Computed values

| formula | space group | measured | functional | formation energy per atom [eV atom⁻¹] |
|---|---|---|---|---|
| Te1 Zn1 | Pnnm, orthorhombic | Te1 Zn1 (F-43m): formation enthalpy = -119.3 kJ/mol (298 K) | r2SCAN+rVV10 | -0.47 |
| F16 La16 Ni7 O24 V1 | P-1, triclinic | - | r2SCAN+U | -3.39 |